Calculated properties

Task: estimate the r2SCAN+D3(BJ)+SOC result for Zn25Cd2 [Cm] (far pair) (remark: doubtful: the cells may differ in a second way, such as a distortion that only some of them made, so their differences needn't come from the stated change).
Answer: density of states within about 0.4 eV of the Fermi energy 0.205 states/eV per atom

Q: What does GAM give for substitutional Al on the Si site (Al_Si) (site 2 of 2) in CaSi3 [I4/mmm, no. 139] (1 in 48)?
A: The density of states within about 0.4 eV of the Fermi energy is 0.345 states/eV per atom.

Q: What does PBEsol give for substitutional Co on the Cu site (Co_Cu) in UCuSb2 [P4/nmm, no. 129] (1 in 8) (remark: doubtful)?
A: The density of states within about 0.4 eV of the Fermi energy is 1.694 states/eV per atom, the spin polarisation in the vicinity of the Fermi level is 77.38 %, the total spin moment ms of the cell is 17.04 μ_B and the maximum spin magnetic moment on a single atom is 2.047 μ_B.

Q: What does r²SCAN give for a neutral Ag vacancy (V_Ag) (site 2 of 5) in SrLaAg10 [Pmmm, no. 47] (24-atom cell)?
A: The density of states within about 0.4 eV of the Fermi energy is 0.462 states/eV per atom.

Task: estimate the HSE06 result for a neutral Nb-on-Ge antisite defect (Nb_Ge) in Nb3Ge2 [P4/mbm, no. 127] (30-atom cell).
Answer: density of states within about 0.4 eV of the Fermi energy 0.425 states/eV per atom

Q: What does PBEsol give for substitutional Pt on the Ag site (Pt_Ag) in silver indium selenide [R-3m, no. 166] (1 in 7)?
A: The density of states within about 0.4 eV of the Fermi energy is 0.301 states/eV per atom.

Task: estimate the rev-vdW-DF2 result for trinickel silicide [P63/mmc, no. 194].
Answer: density of states within about 0.4 eV of the Fermi energy 0.770 states/eV per atom

Q: What does HISS give for substitutional Pt on the Pd site (Pt_Pd) in La2PdAs2 [P63/mmc, no. 194] (1 in 6)?
A: The density of states within about 0.4 eV of the Fermi energy is 0.129 states/eV per atom.